Simulation summary

Crystal & Method & Remark & Result \\
\hline
amorphous Hf65Zr35 oxynitride with 40% N & r2SCAN+rVV10 & a learned potential made the glass & dens. 8.419 g/cm3; Young modulus 159 GPa; average coordination number of the cations 6.05; mean bond length 2.143 angstrom; per-atom formation energy -2.85 eV atom⁻¹ \\
amorphous SiTeSe (atomic ratio Si:Te:Se = 38:32:30) & r2SCAN+rVV10 & a learned potential made the glass & dens. 3.773 g/cm3; Young modulus 16.7 GPa; ⟨CN⟩ 2.76; mean bond length 2.412 angstrom; per-atom formation energy -0.161 eV atom⁻¹ \\
amorphous Al62La31Sc7 oxide & r2SCAN with HSE06's shift & a learned potential made the glass & calculated E$_{g}$ (Tauc) 5.93 eV; n at 633 nm 1.834 \\
amorphous AsTeSe (atomic ratio As:Te:Se = 27:10.9:62) & hybrid DFT (HSE06) & a learned potential made the glass & calculated bandgap without tail states 1.95 eV \\
amorphous GeSbTe (atomic ratio Ge:Sb:Te = 28:17:55) & a learned potential & - & dens. 5.747 g/cm3; atom density 31.12 atoms/nm³; ⟨r⟩ 3.156 \\
amorphous In37Sn34Zn29 oxide & DFT (r2SCAN) & a learned potential made the glass & low-frequency dielectric constant 15.3 \\
amorphous In$_{26.8}$Si$_{11}$O$_{62.2}$ & DFT (r2SCAN) & a learned potential made the glass & low-frequency dielectric constant 11.9 \\
amorphous silicon-antimony-tellurium (13 at.% Si, 11 at.% Sb and 76 at.% Te) & r2SCAN+D3 & a learned potential made the glass & ΔE$_{form}$ 0.0358 eV atom⁻¹ \\
amorphous Ge22S52.3Te25.7 & r2SCAN+D3 & a learned potential made the glass & ΔE$_{form}$ -0.148 eV atom⁻¹ \\
amorphous GeSbS (atomic ratio Ge:Sb:S = 32:33:35) & r2SCAN with HSE06's shift & a learned potential made the glass & n at 1550 nm 4.196 \\
amorphous Hf91La9 oxynitride with 10% N & DFT (r2SCAN) & a learned potential made the glass & low-frequency dielectric constant 21.1 \\
amorphous Al$_{35.7}$Ba$_{5.3}$O$_{58.9}$ & r2SCAN with HSE06's shift & a learned potential made the glass & calculated E$_{g}$ (Tauc) 5.55 eV; n at 633 nm 1.673 \\
amorphous Hf63Mg22Si15 oxynitride with 21% N & DFT (r2SCAN) & a learned potential made the glass & low-frequency dielectric constant 16.3 \\
amorphous Si65Al35 oxynitride with 54% N & DFT (r2SCAN) & a learned potential made the glass & low-frequency dielectric constant 7.84 \\
amorphous Ga$_{19}$Sn$_{10.6}$Si$_{6.9}$O$_{63.5}$ & r2SCAN with HSE06's shift & a learned potential made the glass & n at 633 nm 1.851 \\
amorphous AsTeSe (atomic ratio As:Te:Se = 29:40:31) & r2SCAN with HSE06's shift & a learned potential made the glass & n at 1550 nm 3.876 \\
amorphous C:H (94 at.% C and 6 at.% H, 3.367 g/cm3) & r2SCAN+rVV10 & a learned potential made the glass & Young modulus 908 GPa; ⟨CN⟩ 3.87; mean bond length 1.512 angstrom; per-atom formation energy 0.587 eV atom⁻¹; pressure 27 GPa \\
amorphous Ge28Ti22Te50 oxide & DFT (r2SCAN) & a learned potential made the glass & low-frequency dielectric constant 16.2 \\
amorphous Ga$_{33.7}$Zn$_{7.9}$O$_{58.4}$ & r2SCAN with HSE06's shift & a learned potential made the glass & n at 633 nm 1.896 \\
amorphous SiAsSe (atomic ratio Si:As:Se = 29:20:51) & r2SCAN with HSE06's shift & a learned potential made the glass; this method failed a lab check: Tauc gap, between like materials & calculated E$_{g}$ (Tauc) 2.11 eV \\
amorphous Si–Zr–Al–O–N (19.9 at.% Si, 8.5 at.% Zr, 7.1 at.% Al, 58 at.% O and 6.4 at.% N) & r2SCAN with HSE06's shift & a learned potential made the glass & calculated E$_{g}$ (Tauc) 4.87 eV; n at 633 nm 1.731 \\
amorphous Sn51Al31In18 oxide & r2SCAN with HSE06's shift & a learned potential made the glass & n at 633 nm 1.977 \\
amorphous GeTeSe (atomic ratio Ge:Te:Se = 37:23.9:39.1) & hybrid DFT (HSE06) & a learned potential made the glass & calculated bandgap without tail states 1.61 eV \\
amorphous GeSeS (atomic ratio Ge:Se:S = 36:57:7) & r2SCAN with HSE06's shift & a learned potential made the glass & n at 1550 nm 2.506 \\
amorphous Hf–La–Zr–O–N (15.3 at.% Hf, 13.8 at.% La, 9.2 at.% Zr, 46.3 at.% O and 15.4 at.% N) & r2SCAN with HSE06's shift & a learned potential made the glass & calculated E$_{g}$ (Tauc) 3.54 eV; n at 633 nm 2.269 \\
amorphous Zn$_{21.4}$Ga$_{13.7}$Sn$_{7.7}$O$_{57.3}$ & r2SCAN+rVV10 & a learned potential made the glass & dens. 5.744 g/cm3; Young modulus 110 GPa; average coordination number of the cations 4.65; mean bond length 1.977 angstrom; per-atom formation energy -1.76 eV atom⁻¹ \\
amorphous GeTeS (atomic ratio Ge:Te:S = 47:34:19) & r2SCAN+rVV10 & a learned potential made the glass & dens. 4.904 g/cm3; Young modulus 28.6 GPa; ⟨CN⟩ 2.94; mean bond length 2.589 angstrom; per-atom formation energy -0.0284 eV atom⁻¹ \\
amorphous 71.8SiO2–25.6GeO2–2.6P2O5 (mol%) & r2SCAN+rVV10 & a learned potential made the glass & dens. 2.625 g/cm3; Young modulus 62.1 GPa; average coordination number of the cations 4.02; mean bond length 1.648 angstrom; per-atom formation energy -2.62 eV atom⁻¹ \\
amorphous Si$_{17.7}$La$_{12}$Ti$_{5.7}$O$_{64.7}$ & r2SCAN with HSE06's shift & a learned potential made the glass & calculated E$_{g}$ (Tauc) 4.52 eV; n at 633 nm 1.820 \\
amorphous Y$_{35.3}$Si$_{3.9}$O$_{60.8}$ & r2SCAN with HSE06's shift & a learned potential made the glass & calculated E$_{g}$ (Tauc) 5.48 eV; n at 633 nm 1.949 \\
amorphous SiBC:H (14 at.% Si, 64 at.% B, 7 at.% C and 15 at.% H, 2.298 g/cm3) & r2SCAN with HSE06's shift & a learned potential made the glass; this method failed a lab check: refractive index & n at 633 nm 3.464 \\
amorphous GeSbTeSe (atomic ratio Ge:Sb:Te:Se = 23:18:48:11) & r2SCAN with HSE06's shift & a learned potential made the glass; this method failed a lab check: Tauc gap, between like materials & calculated E$_{g}$ (Tauc) 0.676 eV \\